Crystal, Symmetry, experimental value, Theory, Shear modulus [GPa], Young's modulus [GPa]
LuIr2B, P6222, -, DFT-PBE, 27, 78
orthorhombic LiAl₂SbO₆, "Pmn2₁, no. 31", -, DFT-r2SCAN, 107.3, 269
CeAuSn, P63mc, -, DFT-r2SCAN, 42, 107
trigonal Li₂HfN₂, "P-3m1, no. 164", -, DFT-r2SCAN, 128.7, 298
triclinic K₆F₇, "P-1, no. 2", -, r2SCAN+rVV10, 11, 28
trigonal TiMnSb₂, "P-3m1, no. 164", -, DFT-PBE, 40, 101
orthorhombic BeSiAsP, "I2₁2₁2₁, no. 24", -, DFT-r2SCAN, 70, 167
LiPdAl2, Fm-3m, -, DFT-PBE, 54, 139
orthorhombic EuPdPt, "Cmcm, no. 63", -, DFT-r2SCAN, 44, 118
VCr2B2, Cmmm, -, DFT-r2SCAN, 227, 546
LaRhBi, Pnma, -, DFT-r2SCAN, 25, 69
rhombohedral La₂Au₇Sb₃, "R32, no. 155", -, DFT-r2SCAN, 19, 53
hexagonal ScAgGe, "P-62m, no. 189", -, DFT-r2SCAN, 60, 151
TaRu3, Pm-3m, -, DFT-r2SCAN, 137, 358
tetragonal Tb₂Ti₂O₅S₂, "I4/mmm, no. 139", -, DFT-PBE, 61, 160
PbSb2O6-type SrSb2O6, P-31m, -, r2SCAN+rVV10, 52, 133
orthorhombic TbNiGa₂, "Cmcm, no. 63", -, DFT-PBE, 46.9, 120
VIr3, Pm-3m, -, DFT-PBE, 217, 532
cubic Cr₆NiPt, "Pm-3, no. 200", -, DFT-r2SCAN, 101, 240
cubic RhP₃, "Im-3, no. 204", -, DFT-PBE, 97, 240
hexagonal YHg₂, "P6/mmm, no. 191", -, DFT-PBE, 29, 76
tetragonal HfVGe, "P4/nmm, no. 129", -, DFT-r2SCAN, 89, 226
monoclinic ZrO₂, "P2₁/m, no. 11", "ZrO2 (baddeleyite, P21/c): shear modulus = 97 GPa; ZrO2 (phase not stated): Young's modulus = 200 GPa (ceramic, in tension)", DFT-PBE, 68, 177
orthorhombic NiRhSi₂, "Pmn2₁, no. 31", -, DFT-r2SCAN, 85, 222
ReSiB, I4mm, -, DFT-r2SCAN, 205.7, 498
γ-P₃N₅, -, -, DFT-PBE, 111, 258
hexagonal YMgAl, "P-62m, no. 189", -, DFT-r2SCAN, 47.6, 113
orthorhombic LaMgAl, "Imma, no. 74", -, DFT-r2SCAN, 35, 85
tetragonal Cs₂CuF₆, "I4/mmm, no. 139", -, r2SCAN+rVV10, 7, 19
α-ZrSi, "Pnma, no. 62", -, DFT-PBE, 93, 230
GaAlO3, R3c, -, DFT-PBE, 114, 291
tetragonal UNCl, "P4/nmm, no. 129", -, DFT-r2SCAN, 47, 120